Calculated properties

compound & space group & method & result \\
\hline
PdPtZn10 & C2/m & DFT (r2SCAN) & formation energy per atom -0.25 eV atom⁻¹ \\
WNb$_{5}$ & C2/m & DFT-PBEsol & lowest optical phonon frequency at Γ (imaginary shown as negative) 117.1 cm⁻¹ \\
HgCd$_{2}$S$_{2}$Te & P3m1 & r2SCAN+D3(BJ) & calculated band gap 0.00 eV \\
ZrIr2In & Pmmm & HISS & atomic volume 16.9 Å³/atom \\